First-principles data

According to PBEsol, a neutral B interstitial in WGeSi (I4mm) (27-atom cell) has a density of states within about 0.4 eV of the Fermi energy of 0.232 states/eV per atom.
At the WC level, Sb at the W position in TaWN2 (#25) (25% Sb-doped) shows a density of states within about 0.4 eV of the Fermi energy of 0.334 states/eV per atom.
At the PBEsol level, a neutral Ga vacancy defect in InGaNAs (#160) (calculated in a cell of 28 atoms) shows a density of states within about 0.4 eV of the Fermi energy of 0.174 states/eV per atom.
According to WC, Pd2Pt2GeSi3 (Pm) (remark: doubtful: the average over energy may be far from the value at the Fermi level itself, and can even change the other way) has a density of states within about 0.4 eV of the Fermi energy of 0.272 states/eV per atom.
According to AM05, TaMo2CrN4 (P3m1) (remark: doubtful: a missing or small moment may come from starting with too little spin, or none) has a density of states within about 0.4 eV of the Fermi energy of 0.423 states/eV per atom.
According to PBEsol, a neutral interstitial C atom in ZrTaN2 (#187) (calculated in a cell of 36 atoms) has a density of states within about 0.4 eV of the Fermi energy of 0.341 states/eV per atom.
According to r²SCAN, Ta2W2Ge3Si5 (Pm) has a density of states within about 0.4 eV of the Fermi energy of 0.236 states/eV per atom.
According to PBE, In at the Al position in CoAl (#194) (25% In-doped) has a density of states within about 0.4 eV of the Fermi energy of 0.844 states/eV per atom, a near-EF spin polarization of -35.86 %, a net magnetic moment of the simulation cell (spin only) of 2.644 μ_B and a maximum local spin moment of 0.776 μ_B.
At the PBEsol level, MnAu2 (I4/mmm) shows a density of states within about 0.4 eV of the Fermi energy of 0.360 states/eV per atom, a near-EF spin polarization of -6.59 % and a maximum local spin moment of 3.825 μ_B. When it is measured, the ordered moment is 3 μB (CaC2 type, for Mn).
At the revPBE level, Nb at the Hf position in ordered Hf0.5Ti0.5Si (#11) (1 out of 8) shows a density of states within about 0.4 eV of the Fermi energy of 0.375 states/eV per atom.
According to PBEsol, As at the Sn position in SnC (#58) (12.5% As-doped) has a density of states within about 0.4 eV of the Fermi energy of 0.218 states/eV per atom.
At the WC level, W at the Mo position in MoGeSi (#63) (25% W-doped) shows a density of states within about 0.4 eV of the Fermi energy of 0.197 states/eV per atom.
At the PBEsol level, W2C (Pbcn) shows a density of states within about 0.4 eV of the Fermi energy of 0.472 states/eV per atom.
At the PBEsol level, a neutral Zr vacancy defect in Zr2N (#136) (calculated in a cell of 24 atoms) (remark: doubtful: the average over energy may be far from the value at the Fermi level itself, and can even change the other way) shows a density of states within about 0.4 eV of the Fermi energy of 0.619 states/eV per atom.
At the PBE level, NbMoS2Se2 (#187) (remark: doubtful) shows a density of states within about 0.4 eV of the Fermi energy of 0.429 states/eV per atom.
According to PBEsol, Al at the Ge position in NbTi3Si2Ge2 (#47) (25% Al-doped) has a density of states within about 0.4 eV of the Fermi energy of 0.617 states/eV per atom.
At the PBE level, In at the Li position in LiPt2Sn (#194) (1 out of 8) shows a density of states within about 0.4 eV of the Fermi energy of 0.441 states/eV per atom.
At the PBEsol level, Mn3FeCo4P4 (Pm) shows a density of states within about 0.4 eV of the Fermi energy of 0.601 states/eV per atom, a near-EF spin polarization of -29.31 %, a maximum local spin moment of 2.558 μ_B and a mixing energy relative to MnCoP and FeCoP in the Pnma structure of 3.014 meV/atom.
According to PBEsol, a neutral S-on-Co antisite in costibite (CoSbS) (calculated in a cell of 24 atoms) has a density of states within about 0.4 eV of the Fermi energy of 0.304 states/eV per atom.
According to revTPSS, a neutral Ni vacancy in CuNi2O4 (Fd-3m) (28-atom cell) has a density of states within about 0.4 eV of the Fermi energy of 0.558 states/eV per atom, a near-EF spin polarization of -1.87 %, a net magnetic moment of the simulation cell (spin only) of 1.056 μ_B and a maximum local spin moment of 0.311 μ_B.
According to r²SCAN, a neutral Ag-on-Al antisite (next to 2 Ag and 10 Al) in AgAl6 (#12) (calculated in a cell of 28 atoms) has a density of states within about 0.4 eV of the Fermi energy of 0.387 states/eV per atom.
At the LDA level, Sb substituting for Sn in MoSn3S8 (R-3m) (1 in 6) shows a density of states within about 0.4 eV of the Fermi energy of 0.399 states/eV per atom.
According to PBEsol, a sheet of HfMo2S6 has a density of states within about 0.4 eV of the Fermi energy of 0.448 states/eV per atom and an ω_max(Γ) of the simulation cell of 400.3 cm⁻¹.
According to r²SCAN, Pd5PtGe3 (Amm2) has a density of states within about 0.4 eV of the Fermi energy of 0.231 states/eV per atom and a mixing energy relative to Pt2Ge and Pd2Ge in the P-62m structure of -21.56 meV/atom.